[HSE] monoclinic ZrO2 in P21/c, Al on Zr's site next to C on O's site, charge +2, spin 1/2, on the O site with 3 Zr at a mean 2.09 Å, about C1 symmetry, nucleus: Zr with 7 O at 2.03 to 2.36 Å, 3.41 Å from the atom with the most spin (remark: the isotropic part is numerically unsure by about 3 MHz; the isotropic part lacks core polarization): principal ⁹¹Zr hyperfine value (smallest in size) = -5.31 MHz, principal ⁹¹Zr hyperfine value (middle in size) = -5.56 MHz, principal ⁹¹Zr hyperfine value (largest in size) = -8.60 MHz
[HSE] monoclinic hafnium oxide in P2_1/c, complex formed by a Zr-on-Hf substitution and an O self-interstitial (Zr_Hf–O_i), charge -1, spin 1/2, about C1 symmetry, nucleus: Zr with 8 O at 2.06 to 2.38 Å, part of the defect, 2.35 Å from the atom with the most spin (remark: this charge is never the stable one; the isotropic part is numerically unsure by about 3 MHz; the isotropic part lacks core polarization): principal ⁹¹Zr hyperfine value (smallest in size) = 3.29 MHz, principal ⁹¹Zr hyperfine value (middle in size) = 4.42 MHz, principal ⁹¹Zr hyperfine value (largest in size) = 4.76 MHz